DFT results

Li5TaO5 (space group C2/m), Li vacancy, site 2a at 0 0 0; r²SCAN with HSE06 band edges; acceptor level (0/-) above Ev 1.44 eV; acceptor level (0/-) below Ec 3.93 eV
AlSr₃As₃ (space group Cmce), As vacancy, Wyckoff site 16g, x = 0.16, y = 0.2, z = 0.62; r²SCAN+rVV10 with HSE06 band edges (remark: further charges may be stable); triple donor level (3+/2+) above Ev 0.03 eV; triple donor level (3+/2+) below Ec 1.55 eV; double donor level (2+/+) above Ev 0.50 eV; double donor level (2+/+) below Ec 1.09 eV
2H-tungsten disulphide (space group P6₃/mmc), Ta–C complex (Ta_W–C_S); DFT (r2SCAN); double acceptor level (-/2-) above Ev 0.90 eV
zinc(II) oxide (ZnO), S–Li complex (S_O–Li_Zn); PBE0; transition level (+/-) above Ev 1.31 eV
ZnGaAlO4 (space group Imma), Ga on Zn's site; r²SCAN with HSE06 band edges; donor level (+/0) above Ev 5.05 eV; donor level (+/0) below Ec 0.05 eV
monoclinic HfO2 (space group P21/c), In on Hf's site next to S on O's site; PBE0 (remark: In_Hf–S_O(+5) can rearrange into a lower defect; In_Hf–S_O(+5) may not be converged; a level of In_Hf–S_O may be missing); transition level (5+/3+) above Ev 1.52 eV
rhombohedral beta-copper thiocyanate, interstitial Cu; r²SCAN with HSE06 band edges; triple acceptor level (2-/3-) above Ev 3.18 eV; triple acceptor level (2-/3-) below Ec 0.24 eV
ZnGa2Se4 (space group P-42m), interstitial Se; r²SCAN with HSE06 band edges (remark: further charges may be stable); transition level (2+/0) above Ev 0.57 eV; transition level (2+/0) below Ec 1.60 eV